First-principles data

According to PET-OMAD-S (machine-learned potential), Ti3MoN4 [P-6m2, hexagonal] has a bulk modulus B of 277 GPa.